DFT results

IrCl(CO)₃···HN(CH₃)₂ reactant complex on the gas-phase protonolysis pathway to Ir(N(CH₃)₂)(CO)₃ + HCl, S = 0; ωB97X-D3(BJ); ΔS with respect to the free reactants at 298 K and 1 bar -164.7 J/(mol K); Hirshfeld group charge Q of the atoms originating from the first reactant -0.20 e
entrance-channel complex of the gas-phase RuHCl(CO)₃ + SiH₄ → RuH₂(CO)₃ + SiH₃Cl exchange reaction, S = 0; ωB97X-D3(BJ); ΔS with respect to the free reactants at 298 K and 1 bar -136.9 J/(mol K); bond length d_Ru–Si of the additional bond between the two reacting species 2.87 Å; Mayer bond index of the additional Ru–Si bond joining the two reactants 0.27; Hirshfeld group charge Q of the atoms originating from the first reactant -0.01 e
reactant complex of the gas-phase insertion TaH3Cp2 + SiCl2 → TaH2(SiHCl2)Cp2, S = 0; ωB97X-D3(BJ); ΔS with respect to the free reactants at 298 K and 1 bar -167.0 J/(mol K); Hirshfeld group charge Q of the atoms originating from the first reactant 0.29 e
intermediate of the gas-phase protolysis Ru(C2H5)Cp(CO)2 + H2O2 → Ru(OOH)Cp(CO)2 + C2H6, singlet, in which the incoming O or N is bound to a CO's carbon; ωB97X-D3(BJ); ΔS with respect to the free reactants at 298 K and 1 bar -156.2 J/(mol K); bond length d_C–O of the additional bond between the two reacting species 1.37 Å; Mayer bond index of the additional C–O bond joining the two reactants 0.94; Hirshfeld group charge Q of the atoms originating from the first reactant 0.06 e
reactant complex of the gas-phase abstraction Rh(EtCp)(CO)2 + Cl → Rh(cyclo[C(CHCH3)CHCHCHCH])(CO)2 + HCl, doublet spin state; ωB97X-D3(BJ); ΔS with respect to the free reactants at 298 K and 1 bar -121.1 J/(mol K); bond length d_Rh–Cl of the additional bond between the two reacting species 2.60 Å; Mayer bond index of the additional Rh–Cl bond joining the two reactants 0.70; Hirshfeld group charge Q of the atoms originating from the first reactant 0.43 e; spin density summed over the first reactant's atoms 0.76
intermediate in the gas-phase formation of TiClF₃ and SnCl₃F from TiF₄ and SnCl₄ via ligand exchange, singlet state, old and new bonds both present; ωB97X-D3(BJ); ΔS with respect to the free reactants at 298 K and 1 bar -142.9 J/(mol K); Hirshfeld group charge Q of the atoms originating from the first reactant -0.10 e
initial complex formed between WCl₂F₃ and HF in the gas phase before protolytic cleavage to WClF₄ and HCl, doublet spin state; ωB97X-D3(BJ); ΔS with respect to the free reactants at 298 K and 1 bar -135.0 J/(mol K); Hirshfeld group charge Q of the atoms originating from the first reactant -0.16 e; spin density summed over the first reactant's atoms 0.99
reactant complex of the gas-phase oxidative addition Rh(EtCp)(CO) + HBr → RhH(EtCp)Br(CO), S = 0; ωB97X-D3(BJ); ΔS with respect to the free reactants at 298 K and 1 bar -140.0 J/(mol K); Hirshfeld group charge Q of the atoms originating from the first reactant -0.16 e